First-principles data

Crystal; Space group; Case; Functional; Electronic density of states near the Fermi level (within about 0.2 eV) [states/eV per atom]
(1 0 0) Ti5Ge surface; Cmmm; 5.8 Å thick film; r2SCAN meta-GGA; 1.118